{"formula": "(11-20) facet of α-AlF3", "case": "ligand transfer F* + B(CH3)3 → CH3* + BF(CH3)2, which hands CH3 to a top Al atom (originally bonded to 5 F), 1.39 nm² cell", "xc": "HSE06-D3(BJ)//r2SCAN+rVV10", "remark": "r2SCAN+rVV10 missed its lab check on barriers", "activation barrier (from the adsorbed state) [eV]": 0.39, "transition-state energy (relative to the separated reactants) [eV]": -0.19, "reverse barrier (from the adsorbed products) [eV]": 0.23}
{"formula": "α-cristobalite SiO2(101) with 4.9 single silanols per nm²", "case": "etch step (*O)3SiF + HF(g) → (*O)2SiF2 + *OH (HF breaking the Si-O back bond; biaxially strained by -2%), 1.57 nm² cell", "xc": "RPBE//r2SCAN+rVV10", "remark": "r2SCAN+rVV10 missed its lab check on barriers; a lower path may exist", "activation barrier (from the adsorbed state) [eV]": 1.72, "transition-state energy (relative to the separated reactants) [eV]": 1.35, "reverse barrier [eV]": 0.80}
{"formula": "NH2/NH-terminated β-Si3N4(0001) (6.0 and 6.0 nm⁻², respectively)", "case": "reaction Ta-N-H* + Si2Cl6 → Ta-N-Si(SiCl3)Cl2* + HCl (next cycle's ligand exchange; following N-H* + TaCl5 → N-TaCl4* + HCl and then N-TaCl4* + NH3 → N-TaCl3(NH2)* + HCl and then N-TaCl3(NH2)* + NH3 → N-TaCl2(NH2)2* + HCl and then N-TaCl2(NH2)2* + NH3 → N-TaCl(NH2)3* + HCl and then N-TaCl(NH2)3* + NH3 → N-Ta(NH2)4* + HCl; the grafted Ta is bonded to one NH of the surface; SiCl3 = trichlorosilyl), 1.50 nm² cell", "xc": "HSE06-D3(BJ)//r2SCAN+rVV10", "remark": "r2SCAN+rVV10 missed its lab check on barriers; a higher saddle may lie on the way", "activation barrier (from the adsorbed state) [eV]": 1.17, "transition-state energy (relative to the separated reactants) [eV]": -0.53}
{"formula": "(111) face of silicon with all top-layer atoms singly terminated by OH", "case": "etch step (*Si)3Si(OH) + H2O(g) → (*Si)2Si(OH)2 + *SiH (H2O breaking the Si-Si back bond), 1.15 nm² cell", "xc": "RPBE//r2SCAN+rVV10", "remark": "r2SCAN+rVV10 missed its lab check on barriers", "activation barrier (from the adsorbed state) [eV]": 2.20, "transition-state energy (relative to the separated reactants) [eV]": 1.82, "reverse barrier [eV]": 1.48}